Computed values

At the r2SCAN+rVV10 level, PH3 adsorbate on the (101) surface of α-cristobalite SiO2 with a single silanol coverage of 4.9 per nm² (coverage 0.61 per nm², intact) shows an E_def(surface) of 0.05 eV, an adsorbate strain energy (distortion/interaction analysis) of 0.01 eV, an adsorbate-surface interaction energy E_int at the adsorbed geometry of -0.39 eV, a change in nonlocal dispersion energy on adsorption of -0.12 eV, a ZPE change on adsorption of 0.04 eV and a highest adsorbate harmonic frequency of 2436 cm-1.
According to r2SCAN+rVV10, W(NtBu)2(NMe2)2 adsorbed on bare bixbyite In2O3(111) (coverage 0.56 per nm², intact) has an E_def(surface) of 0.43 eV, an adsorbate strain energy (distortion/interaction analysis) of 1.54 eV, an adsorbate-surface interaction energy E_int at the adsorbed geometry of -4.70 eV and a change in nonlocal dispersion energy on adsorption of -1.13 eV.
According to r2SCAN+rVV10, SiH3(NMe2) adsorbed on hydroxylated bixbyite Y2O3(111), with 3.1 bridging OH per nm² (coverage 0.52 per nm², intact) has an E_def(surface) of 0.72 eV, an adsorbate strain energy (distortion/interaction analysis) of 2.17 eV, an adsorbate-surface interaction energy E_int at the adsorbed geometry of -4.46 eV and a change in nonlocal dispersion energy on adsorption of -0.43 eV.
According to r2SCAN+rVV10, CF2 adsorbed on bare Ta(110) (coverage 0.81 per nm², intact) (remark: at best metastable, as a reacted form is lower in r2SCAN+rVV10) has an E_def(surface) of 0.24 eV, an adsorbate strain energy (distortion/interaction analysis) of 0.76 eV, an adsorbate-surface interaction energy E_int at the adsorbed geometry of -3.93 eV, a change in nonlocal dispersion energy on adsorption of -0.21 eV, a ZPE change on adsorption of 0.01 eV and a highest adsorbate harmonic frequency of 747 cm-1.
According to r2SCAN+rVV10, C2H5 adsorbed on bare Cu(111) (coverage 1.14 per nm², intact) has an E_def(surface) of 0.06 eV, an adsorbate strain energy (distortion/interaction analysis) of 0.53 eV, an adsorbate-surface interaction energy E_int at the adsorbed geometry of -1.98 eV and a change in nonlocal dispersion energy on adsorption of -0.27 eV.
According to r2SCAN+rVV10, CoCp(CO)2 adsorbed on Ru(0001), with a quarter layer of O in hcp hollows (2×2) (coverage 0.99 per nm², intact) has an E_def(surface) of 0.59 eV, an adsorbate strain energy (distortion/interaction analysis) of 2.71 eV, an adsorbate-surface interaction energy E_int at the adsorbed geometry of -6.72 eV and a change in nonlocal dispersion energy on adsorption of -0.96 eV.
At the r2SCAN+rVV10 level, ZrCl4 on a Si(100)-(2×1) slab whose dimers each hold one NH2 and one H, with all NH2 on the same side of the row (coverage 0.85 per nm², intact) shows an E_def(surface) of 0.44 eV, an adsorbate strain energy (distortion/interaction analysis) of 0.67 eV, an adsorbate-surface interaction energy E_int at the adsorbed geometry of -2.90 eV, a change in nonlocal dispersion energy on adsorption of -0.44 eV, a ZPE change on adsorption of 0.02 eV and a highest adsorbate harmonic frequency of 369 cm-1.
At the r2SCAN+rVV10 level, CH3 on the bare TiN(100) surface (coverage 0.86 per nm², intact) shows an E_def(surface) of 0.57 eV, an adsorbate strain energy (distortion/interaction analysis) of 0.40 eV, an adsorbate-surface interaction energy E_int at the adsorbed geometry of -2.84 eV, a change in nonlocal dispersion energy on adsorption of -0.12 eV, a ZPE change on adsorption of 0.11 eV and a highest adsorbate harmonic frequency of 3056 cm-1.
According to r2SCAN+rVV10, pyrrole adsorbed on fluorinated α-Al2O3(0001), with 15.3 bridging F per nm² (coverage 0.73 per nm², intact) has an E_def(surface) of 0.01 eV, an adsorbate strain energy (distortion/interaction analysis) of 0.00 eV, an adsorbate-surface interaction energy E_int at the adsorbed geometry of -0.36 eV and a change in nonlocal dispersion energy on adsorption of -0.24 eV.
According to r2SCAN+rVV10, HfF4 adsorbed on amorphous HfO2 with 6.7 OH per nm² (coverage 0.84 per nm², intact) (remark: one small patch, and a learned potential made the glass) has an E_def(surface) of 2.38 eV, an adsorbate strain energy (distortion/interaction analysis) of 3.80 eV, an adsorbate-surface interaction energy E_int at the adsorbed geometry of -9.65 eV, a change in nonlocal dispersion energy on adsorption of -0.63 eV, a ZPE change on adsorption of 0.05 eV and a highest adsorbate harmonic frequency of 592 cm-1.
At the r2SCAN+rVV10 level, SiH2I2/Ir(111), clean surface (coverage 0.98 per nm², intact) (remark: at best metastable, as a reacted form is lower in r2SCAN+rVV10) shows an E_def(surface) of 0.12 eV, an adsorbate strain energy (distortion/interaction analysis) of 0.06 eV, an adsorbate-surface interaction energy E_int at the adsorbed geometry of -1.51 eV, a change in nonlocal dispersion energy on adsorption of -0.71 eV, a ZPE change on adsorption of -0.02 eV and a highest adsorbate harmonic frequency of 2218 cm-1.
According to r2SCAN+rVV10, adsorbed F2 on clean anatase-TiO2(101) (coverage 0.86 per nm², intact) (remark: at best metastable, as a reacted form is lower in r2SCAN+rVV10) has an E_def(surface) of 0.02 eV, an adsorbate strain energy (distortion/interaction analysis) of 0.03 eV, an adsorbate-surface interaction energy E_int at the adsorbed geometry of -0.35 eV, a change in nonlocal dispersion energy on adsorption of -0.11 eV, a ZPE change on adsorption of 0.02 eV and a highest adsorbate harmonic frequency of 783 cm-1.
At the r2SCAN+rVV10 level, TiI4 on a β-Si3N4(0001) substrate with NH2 and NH areal densities of 6.0 and 6.0 nm⁻², respectively (coverage 0.67 per nm², intact) (remark: a bond of the surface opens) shows an E_def(surface) of 2.43 eV, an adsorbate strain energy (distortion/interaction analysis) of 2.37 eV, an adsorbate-surface interaction energy E_int at the adsorbed geometry of -5.66 eV, a change in nonlocal dispersion energy on adsorption of -0.60 eV, a ZPE change on adsorption of 0.01 eV and a highest adsorbate harmonic frequency of 407 cm-1.
At the r2SCAN+rVV10 level, MoCl5 adsorbate on a bare β-Mo2N(001) slab (coverage 0.69 per nm², intact) (remark: the surface is metastable, as it has a lower form) shows an E_def(surface) of 0.60 eV, an adsorbate strain energy (distortion/interaction analysis) of 2.34 eV, an adsorbate-surface interaction energy E_int at the adsorbed geometry of -10.17 eV, a change in nonlocal dispersion energy on adsorption of -0.84 eV, a ZPE change on adsorption of 0.04 eV and a highest adsorbate harmonic frequency of 340 cm-1.
According to r2SCAN+rVV10, CH3/Mo(110), clean surface (coverage 0.89 per nm², intact) has an E_def(surface) of 0.07 eV, an adsorbate strain energy (distortion/interaction analysis) of 0.60 eV, an adsorbate-surface interaction energy E_int at the adsorbed geometry of -3.32 eV, a change in nonlocal dispersion energy on adsorption of -0.20 eV, a ZPE change on adsorption of 0.10 eV and a highest adsorbate harmonic frequency of 2892 cm-1.
According to r2SCAN+rVV10, H2O adsorbed on diamond(111), with one H on each top C atom (coverage 1.14 per nm², intact) has an E_def(surface) of 0.00 eV, an adsorbate strain energy (distortion/interaction analysis) of 0.00 eV, an adsorbate-surface interaction energy E_int at the adsorbed geometry of -0.13 eV, a change in nonlocal dispersion energy on adsorption of -0.07 eV, a ZPE change on adsorption of 0.02 eV and a highest adsorbate harmonic frequency of 3883 cm-1.
At the r2SCAN+rVV10 level, CF adsorbed on bare Co(0001) (coverage 1.19 per nm², intact) shows an E_def(surface) of 0.14 eV, an adsorbate strain energy (distortion/interaction analysis) of 0.04 eV, an adsorbate-surface interaction energy E_int at the adsorbed geometry of -4.91 eV, a change in nonlocal dispersion energy on adsorption of -0.17 eV, a ZPE change on adsorption of 0.08 eV and a highest adsorbate harmonic frequency of 1192 cm-1.
According to r2SCAN+rVV10, MgCp2 adsorbed on Ge(100)-(2×1), with one Cl on each dimer atom (coverage 0.78 per nm², intact) (remark: at best metastable, as a reacted form is lower in r2SCAN+rVV10) has an E_def(surface) of 0.00 eV, an adsorbate strain energy (distortion/interaction analysis) of 0.00 eV, an adsorbate-surface interaction energy E_int at the adsorbed geometry of -0.50 eV and a change in nonlocal dispersion energy on adsorption of -0.35 eV.
At the r2SCAN+rVV10 level, HfI4 on Ta-ended bare θ-TaN(0001) (coverage 1.12 per nm², intact) (remark: partly dissociated, with a bond stretched by over 18%; the surface is metastable, as it has a lower form) shows an E_def(surface) of 0.24 eV, an adsorbate strain energy (distortion/interaction analysis) of 4.76 eV, an adsorbate-surface interaction energy E_int at the adsorbed geometry of -11.19 eV, a change in nonlocal dispersion energy on adsorption of -1.34 eV, a ZPE change on adsorption of 0.02 eV and a highest adsorbate harmonic frequency of 211 cm-1.
According to r2SCAN+rVV10, EtOH adsorbed on a free monolayer of h-BN (coverage 0.74 per nm², intact) has an E_def(surface) of 0.01 eV, an adsorbate strain energy (distortion/interaction analysis) of 0.00 eV, an adsorbate-surface interaction energy E_int at the adsorbed geometry of -0.29 eV and a change in nonlocal dispersion energy on adsorption of -0.16 eV.
At the r2SCAN+rVV10 level, GaMe3 adsorbed on hydroxylated β-Ga2O3(010), with 5.8 terminal OH and 5.8 bridging OH per nm² (coverage 0.73 per nm², intact) shows an E_def(surface) of 0.14 eV, an adsorbate strain energy (distortion/interaction analysis) of 0.17 eV, an adsorbate-surface interaction energy E_int at the adsorbed geometry of -1.42 eV and a change in nonlocal dispersion energy on adsorption of -0.37 eV.
According to r2SCAN+rVV10, SF6 on 2×1-reconstructed Si0.5Ge0.5(100) with both atoms of each dimer capped by one Cl (coverage 0.82 per nm², intact) (remark: one random arrangement of the alloy) has an E_def(surface) of 0.00 eV, an adsorbate strain energy (distortion/interaction analysis) of 0.00 eV, an adsorbate-surface interaction energy E_int at the adsorbed geometry of -0.20 eV and a change in nonlocal dispersion energy on adsorption of -0.17 eV.
According to r2SCAN+rVV10, the H2O adsorption complex on an isolated two-dimensional WS2 single layer (coverage 0.72 per nm², intact) has an E_def(surface) of 0.00 eV, an adsorbate strain energy (distortion/interaction analysis) of 0.00 eV, an adsorbate-surface interaction energy E_int at the adsorbed geometry of -0.14 eV, a change in nonlocal dispersion energy on adsorption of -0.08 eV, a ZPE change on adsorption of 0.02 eV and a highest adsorbate harmonic frequency of 3878 cm-1.
At the r2SCAN+rVV10 level, PH3 on clean α-MoO3(010) (coverage 0.77 per nm², intact) shows an E_def(surface) of 3.13 eV, an adsorbate strain energy (distortion/interaction analysis) of 0.31 eV, an adsorbate-surface interaction energy E_int at the adsorbed geometry of -4.36 eV, a change in nonlocal dispersion energy on adsorption of -0.18 eV, a ZPE change on adsorption of 0.19 eV and a highest adsorbate harmonic frequency of 2516 cm-1.
At the r2SCAN+rVV10 level, trisilylamine adsorbed on AlN(0001), with NH2 on three in four of the top Al atoms and NH3 on the rest (coverage 1.00 per nm², intact) (remark: the slab has an unscreened polarization field) shows an E_def(surface) of 0.00 eV, an adsorbate strain energy (distortion/interaction analysis) of 0.05 eV, an adsorbate-surface interaction energy E_int at the adsorbed geometry of -0.56 eV and a change in nonlocal dispersion energy on adsorption of -0.35 eV.
According to r2SCAN+rVV10, H atom adsorbed on the clean Au(111) surface (coverage 0.86 per nm²) (remark: the real surface's reconstruction is left out) has an E_def(surface) of 0.07 eV, an adsorbate-surface interaction energy E_int at the adsorbed geometry of -2.33 eV, a change in nonlocal dispersion energy on adsorption of -0.04 eV, a ZPE change on adsorption of 0.13 eV and a highest adsorbate harmonic frequency of 807 cm-1.
According to r2SCAN+rVV10, GaMe3 adsorbed on bare monoclinic ZrO2(-111) (coverage 0.75 per nm², intact) has an E_def(surface) of 0.20 eV, an adsorbate strain energy (distortion/interaction analysis) of 0.29 eV, an adsorbate-surface interaction energy E_int at the adsorbed geometry of -2.06 eV and a change in nonlocal dispersion energy on adsorption of -0.48 eV.
According to r2SCAN+rVV10, hydroxylated wurtzite ZnO(0001) (5.6 bridging OH per nm²) with adsorbed CH4 (coverage 0.92 per nm², intact) (remark: the slab has an unscreened polarization field) has an E_def(surface) of 0.00 eV, an adsorbate strain energy (distortion/interaction analysis) of 0.00 eV, an adsorbate-surface interaction energy E_int at the adsorbed geometry of -0.24 eV, a change in nonlocal dispersion energy on adsorption of -0.14 eV, a ZPE change on adsorption of 0.03 eV and a highest adsorbate harmonic frequency of 3125 cm-1.
According to r2SCAN+rVV10, hexafluoroacetylacetone (enol) adsorbed on bare monoclinic WO3(001) (coverage 0.92 per nm², intact) has an E_def(surface) of 0.25 eV, an adsorbate strain energy (distortion/interaction analysis) of 0.46 eV, an adsorbate-surface interaction energy E_int at the adsorbed geometry of -1.76 eV and a change in nonlocal dispersion energy on adsorption of -0.52 eV.
At the r2SCAN+rVV10 level, benzotriazole adsorbed on bare NiAl(110) (coverage 1.08 per nm², intact) shows an E_def(surface) of 0.30 eV, an adsorbate strain energy (distortion/interaction analysis) of 0.08 eV, an adsorbate-surface interaction energy E_int at the adsorbed geometry of -1.57 eV and a change in nonlocal dispersion energy on adsorption of -0.42 eV.
According to r2SCAN+rVV10, NEt3 adsorbed on bare W(110) (coverage 0.88 per nm², intact) has an E_def(surface) of 0.12 eV, an adsorbate strain energy (distortion/interaction analysis) of 0.31 eV, an adsorbate-surface interaction energy E_int at the adsorbed geometry of -1.82 eV and a change in nonlocal dispersion energy on adsorption of -0.72 eV.
At the r2SCAN+rVV10 level, AlHMe2 adsorbed on bare RuAl(110) (coverage 1.00 per nm², intact) (remark: partly dissociated, with a bond stretched by over 18%; at best metastable, as a reacted form is lower in r2SCAN+rVV10) shows an E_def(surface) of 0.06 eV, an adsorbate strain energy (distortion/interaction analysis) of 1.20 eV, an adsorbate-surface interaction energy E_int at the adsorbed geometry of -4.12 eV and a change in nonlocal dispersion energy on adsorption of -0.35 eV.